Calculated properties

a-(HfO2)0.78(Lu2O3)0.22 / r²SCAN+rVV10 (remark: a learned potential made the glass; this method failed its lab check; its conductivities tend to be low) / vibrational thermal conductivity at 100 K in the Allen–Feldman model: 0.404 W/(m K) / vibrational thermal conductivity at 150 K in the Allen–Feldman model: 0.551 W/(m K) / vibrational thermal conductivity at 200 K in the Allen–Feldman model: 0.663 W/(m K) / vibrational thermal conductivity at 250 K in the Allen–Feldman model: 0.744 W/(m K) / vibrational thermal conductivity at 400 K in the Allen–Feldman model: 0.872 W/(m K) / vibrational thermal conductivity at 500 K in the Allen–Feldman model: 0.911 W/(m K)
a-(ZrO2)0.953(Y2O3)0.047 / r²SCAN+rVV10 (remark: a learned potential made the glass; this method failed its lab check; its conductivities tend to be low) / vibrational thermal conductivity at 100 K in the Allen–Feldman model: 0.513 W/(m K) / vibrational thermal conductivity at 150 K in the Allen–Feldman model: 0.738 W/(m K) / vibrational thermal conductivity at 200 K in the Allen–Feldman model: 0.897 W/(m K) / vibrational thermal conductivity at 250 K in the Allen–Feldman model: 1.01 W/(m K) / vibrational thermal conductivity at 400 K in the Allen–Feldman model: 1.17 W/(m K) / vibrational thermal conductivity at 500 K in the Allen–Feldman model: 1.22 W/(m K)
a-Ge8Te40Se52 (at.%) / r²SCAN+rVV10 (remark: a learned potential made the glass; this method failed its lab check; its conductivities tend to be low) / vibrational thermal conductivity at 100 K in the Allen–Feldman model: 0.125 W/(m K) / vibrational thermal conductivity at 150 K in the Allen–Feldman model: 0.130 W/(m K) / vibrational thermal conductivity at 200 K in the Allen–Feldman model: 0.131 W/(m K) / vibrational thermal conductivity at 250 K in the Allen–Feldman model: 0.132 W/(m K) / vibrational thermal conductivity at 400 K in the Allen–Feldman model: 0.133 W/(m K) / vibrational thermal conductivity at 500 K in the Allen–Feldman model: 0.133 W/(m K)
amorphous In55Zn35Al10 oxide / r²SCAN+rVV10 (remark: a learned potential made the glass; this method failed its lab check; its conductivities tend to be low) / vibrational thermal conductivity at 100 K in the Allen–Feldman model: 0.439 W/(m K) / vibrational thermal conductivity at 150 K in the Allen–Feldman model: 0.568 W/(m K) / vibrational thermal conductivity at 200 K in the Allen–Feldman model: 0.656 W/(m K) / vibrational thermal conductivity at 250 K in the Allen–Feldman model: 0.716 W/(m K) / vibrational thermal conductivity at 400 K in the Allen–Feldman model: 0.806 W/(m K) / vibrational thermal conductivity at 500 K in the Allen–Feldman model: 0.832 W/(m K)
a-(HfO2)0.81(Ta2O5)0.19 / r²SCAN+rVV10 (remark: a learned potential made the glass; this method failed its lab check; its conductivities tend to be low) / vibrational thermal conductivity at 100 K in the Allen–Feldman model: 0.392 W/(m K) / vibrational thermal conductivity at 150 K in the Allen–Feldman model: 0.540 W/(m K) / vibrational thermal conductivity at 200 K in the Allen–Feldman model: 0.655 W/(m K) / vibrational thermal conductivity at 250 K in the Allen–Feldman model: 0.741 W/(m K) / vibrational thermal conductivity at 400 K in the Allen–Feldman model: 0.885 W/(m K) / vibrational thermal conductivity at 500 K in the Allen–Feldman model: 0.931 W/(m K)
a-(In2O3)0.212(SnO2)0.424(MgO)0.364 / r²SCAN+rVV10 (remark: a learned potential made the glass; this method failed its lab check; its conductivities tend to be low) / vibrational thermal conductivity at 100 K in the Allen–Feldman model: 0.423 W/(m K) / vibrational thermal conductivity at 150 K in the Allen–Feldman model: 0.579 W/(m K) / vibrational thermal conductivity at 200 K in the Allen–Feldman model: 0.690 W/(m K) / vibrational thermal conductivity at 250 K in the Allen–Feldman model: 0.767 W/(m K) / vibrational thermal conductivity at 400 K in the Allen–Feldman model: 0.885 W/(m K) / vibrational thermal conductivity at 500 K in the Allen–Feldman model: 0.920 W/(m K)
a-Ga22Te21Se27S30 (at.%) / r²SCAN+rVV10 (remark: a learned potential made the glass; this method failed its lab check; its conductivities tend to be low) / vibrational thermal conductivity at 600 K in the Allen–Feldman model: 0.162 W/(m K)
a-Si0.55Al0.45O1.06N0.48 / r²SCAN+rVV10 (remark: a learned potential made the glass; this method failed its lab check; its conductivities tend to be low) / vibrational thermal conductivity at 100 K in the Allen–Feldman model: 0.488 W/(m K) / vibrational thermal conductivity at 150 K in the Allen–Feldman model: 0.759 W/(m K) / vibrational thermal conductivity at 200 K in the Allen–Feldman model: 0.964 W/(m K) / vibrational thermal conductivity at 250 K in the Allen–Feldman model: 1.12 W/(m K) / vibrational thermal conductivity at 400 K in the Allen–Feldman model: 1.38 W/(m K) / vibrational thermal conductivity at 500 K in the Allen–Feldman model: 1.47 W/(m K)